{"formula": "fourth transition state in the aqueous oxidation of the In-P bond of In(OH)2(H2O)-PH2 (a cluster model of InP) by H2O2", "case": "3 further explicit waters, etchant at 1 mol/L, multistep oxidation; at this point: 2 H transfers", "xc": "B3LYP-D4/C-PCM", "In–P_LG distance (LG: leaving group) [Å]": 2.667, "magnitude of the imaginary vibrational frequency [cm^-1]": 968}